rhombohedral PbBi$_2$SnO$_6$ (R3) by DFT-r2SCAN (remark: without LO-TO splitting) → top zone-centre optical mode 573 cm^-1